Computed values

Compound	Space group	Functional	Remark	Result	measured
tetragonal GST-124	No. 119	DFT-PBE	-	volumetric mass density 6.085 g/cm³; average nearest-neighbour interatomic distance 3.022 Å; a 6.103 Å; unit-cell parameter c 12.11 Å; average of the 6 shortest interatomic distances from the Sb site 3.063 Å	GeSb2Te4 (stable, layered, R-3m): density 6.467 g/cm³ (calculated from lattice parameters)
tetragonal TaRuBa2O6	No. 123	DFT-PBE	doubtful	DOS within ~0.2 eV of E_F 0.286 states/eV per atom; spin polarisation in the vicinity of the Fermi level -37.86 %	-